Task: estimate the r2SCAN result for Mn3Si (trimanganese silicide) [Fm-3m].
Answer: unscreened plasma frequency 3.20 eV, rms band velocity at the Fermi level 2.94 ×10⁵ m/s, ρ·λ 14.7 ×10⁻¹⁶ Ω m² and charge-current spin polarization Pj 100 %

Task: estimate the r2SCAN result for NaLi2CuF6 [R3].
Answer: Vzz(Na) 0.34 ×10²¹ V/m², EFG asymmetry parameter η at the Na site 0.00, Na NQCC (absolute value) 0.851 MHz, highest-frequency Na NQR line 0.426 MHz, Vzz(Cu) 0.168 ×10²¹ V/m² and EFG asymmetry parameter η at the Cu site 0.00

Q: What does r2SCAN give for ζ-V4C3?
A: The unscreened plasma frequency is 3.20 eV, the rms band velocity at the Fermi level is 3.07 ×10⁵ m/s, the ρ·λ is 15.6 ×10⁻¹⁶ Ω m², the lowest plasma frequency ωp is 2.33 eV, the maximum Drude plasma frequency is 3.56 eV and the product of bulk resistivity and mean free path (ρ0λ) along the optimal axis is 13.1 ×10⁻¹⁶ Ω m².

Q: What does r2SCAN give for Ca2InSn [P4/mmm]?
A: The hyperbolic bandwidth is 0.00 eV and the mean ε2 over 800–2500 nm (interband only, no Drude term) is 23.

Q: What does r2SCAN give for Ti5Nb2Mo5 [C2/m]?
A: The second-order elastic constant C44 is 75.0 GPa, the second-order elastic constant C55 is 66.9 GPa, the second-order elastic constant C66 is 28.9 GPa, the second-order elastic constant C15 is -11.5 GPa, the second-order elastic constant C25 is 16.4 GPa and the second-order elastic constant C35 is -4.5 GPa.

Q: What does r2SCAN give for the 193Ir Mössbauer spectrum of Mn2Fe2NiIrAl2 [P-4m2]?
A: The Ir IS vs. Ir metal is 0.50 mm/s.

Task: estimate the r2SCAN result for Cs2NaTiOF5 [I4mm].
Answer: formation energy -3.29 eV atom⁻¹

Q: What does r2SCAN give for Y2PdAl6Si4 [R-3m]?
A: The second-order elastic constant C11 is 166 GPa, the second-order elastic constant C12 is 61.5 GPa, the second-order elastic constant C13 is 50.5 GPa, the second-order elastic constant C33 is 156 GPa, the second-order elastic constant C44 is 53.1 GPa and the second-order elastic constant C14 is 12.3 GPa.

Task: estimate the HSE06 result for EuHAsO4 [P2/c].
Answer: calculated electronic band gap 1.79 eV

Task: estimate the r2SCAN result for LaY7Sc2 [Immm].
Answer: per-atom electron population of the occupied La(5d) states 2.6, EF-referenced center of mass of the occupied La 5d partial DOS -0.98 eV, per-atom electron population of the occupied La(4f) states 0.1, EF-referenced center of mass of the occupied La 4f partial DOS -0.45 eV, per-atom electron population of the occupied Y(4d) states 2.1 and EF-referenced center of mass of the occupied Y 4d partial DOS -0.84 eV

Q: What does r2SCAN give for Ag12AlSn3 [P4/mmm]?
A: The imaginary part of the interband dielectric function at 3 eV is 8.8 and the imaginary part of the interband dielectric function at 5 eV is 4.4.

Q: What does r²SCAN+rVV10 give for C16H22CuN4O10 [P-1]?
A: The per-atom electron population of the occupied C(2p) states is 2.5, the band center ε_2p − E_VBM of occupied C states is -5.64 eV, the per-atom electron population of the occupied O(2p) states is 4.8 and the band center ε_2p − E_VBM of occupied O states is -3.77 eV.

Task: estimate the r²SCAN+rVV10 result for C22H28CuN2O10 [P-1].
Answer: dNN(H–C) 1.08 Å, dNN(C–O) 1.22 Å, dNN(N–C) 1.34 Å, shortest C–C distance 1.35 Å and dNN(Cu–O) 1.92 Å

Task: estimate the r2SCAN result for Nb2OsPtSn2 [I-42d].
Answer: energy offset between the first and second valence bands 0.00 eV

Task: estimate the r2SCAN result for Ti3Sn [Pm-3m].
Answer: formation energy -0.30 eV atom⁻¹

Q: What does r²SCAN+U give for AgCu3Mn4O12 [Im-3]?
A: The dNN(Mn–O) is 1.90 Å, the dNN(Cu–O) is 1.94 Å and the dNN(Ag–O) is 2.58 Å.

Task: estimate the r2SCAN result for Li2PbMgCl6 [R3].
Answer: electron mass m* in the basal (ab) plane 0.94 m₀ and electron effective mass along the c axis 2.6 m₀

Task: estimate the r2SCAN result for wittichenite-type Cu3SbS3.
Answer: electron DOS mass mde 3.0 m₀, 300 K effective density of conduction-band states NC 1.3e+20 cm⁻³, energy separation to the next conduction band 0.00 eV, effective mass of a hole (m*h) 1.5 m₀, hole DOS effective mass 1.7 m₀ and hole effective density of states (Nv) at 300 K 5.8e+19 cm⁻³

Q: What does r²SCAN shifted to the HSE06 gap give for Ba5Ru2O10 [P6_3/mmc]?
A: The calculated absorption threshold measured from the band-gap energy is 0.15 eV, the direct absorption onset at α = 10 μm⁻¹ is 2.73 eV, the α at 589 nm (direct transitions only) is 0.00 per μm and the theoretical maximum power conversion efficiency of a 0.5 μm thick solar cell from direct absorption is 12.4 %.

Task: estimate the r2SCAN result for Ca3Mg5Ag [P-62m].
Answer: ρλ along the worst axis 13.5 ×10⁻¹⁶ Ω m²

Q: What does r2SCAN give for MgPaF6 [I4/m]?
A: The magnetic moment per atom is 0.12 Bohr magnetons per atom.

Task: estimate the r²SCAN+rVV10 result for BaIn3Bi4 [C2/m].
Answer: hyperbolic bandwidth 0.00 eV and mean ε2 over 800–2500 nm (interband only, no Drude term) 52

Q: What does r²SCAN+rVV10 give for CsRbTe5 [Cm]?
A: The calculated electronic band gap is 0.60 eV.

Task: estimate the r2SCAN result for Fe7Zn [I4/mmm].
Answer: per-atom electron population of the occupied Fe(3d) states 6.8, EF-referenced center of mass of the occupied Fe 3d partial DOS -2.40 eV, per-atom electron population of the occupied Zn(3d) states 9.9 and EF-referenced center of mass of the occupied Zn 3d partial DOS -7.39 eV

Q: What does r²SCAN+rVV10 give for MgMn2Te4 [Fd-3m]?
A: The K0 is 48 GPa.

Q: What does r2SCAN give for Y3Cu4Zn4 [Immm]?
A: The density of electronic states at εF is 0.61 per eV per atom.

Q: What does r2SCAN give for Sr2Zn5Al [Cmcm]?
A: The L* value is 85, the CIELAB red-green coordinate a* is -1, the yellowness (b*) is 10 and the CIELAB chroma C* is 10.

Task: estimate the r2SCAN result for HgCdZnF6 [P-31c].
Answer: dNN(Zn–F) 2.03 Å, dNN(Cd–F) 2.25 Å and dNN(Hg–F) 2.31 Å

Task: estimate the r2SCAN result for Sr2Rh4IrSn3 [P-4m2] (remark: metallic, and in good metals electrons carry most of the heat).
Answer: Pugh's ductility index (B/G) 3.08, longitudinal elastic wave velocity (vl) 4.22 km/s, speed of sound (transverse waves) 2.01 km/s, average acoustic velocity 2.26 km/s, Debye temp. 243 K and theoretical minimum κL 0.60 W/mK

Task: estimate the r²SCAN+rVV10 result for C6H14CuN2O6 [P2_1].
Answer: modulus of rigidity 10.8 GPa, Young's modulus (Y) 27.7 GPa, negative ratio of transverse to axial strain 0.28, volumetric mass density 1.93 g/cc, B 20.0 GPa and universal elastic anisotropy index 1.0

Q: What does r2SCAN give for Ca2Mg3Zn3Ge3 [P-62m]?
A: The imaginary part of the interband dielectric function at 3 eV is 20 and the imaginary part of the interband dielectric function at 5 eV is 5.8.

Task: estimate the r2SCAN result for ScTaFeRu [P4mm].
Answer: magnetic moment per atom 0.00 Bohr magnetons per atom